Simulation summary

PtSnS₂Te₂, isolated sheet
functional: GGA-PBEsol
workfunction: 4.53 eV

ordered Zn₀.₅Cd₀.₅O [P4̄m2]
functional: vdW-DF
polycrystalline shear modulus in the Voigt-Reuss-Hill approximation: 31.01 GPa
E_VRH: 85.16 GPa
Poisson's ratio (Hill): 0.373
speed of sound (longitudinal, polycrystalline): 5.162 km/s
polycrystalline transverse sound velocity: 2.322 km/s
elastic-constant Debye temperature TD: 315.2 K

ordered CdSe₀.₅Te₀.₅ (112̄0) [P3m1], t_film = 4.5 Å
functional: HSEsol
E_vac − E_CBM: 3.38 eV

SnPtS2SeTe [Pm], sheet, 2 layers
functional: PBE+D3(BJ)
calculated energy gap: 0.00 eV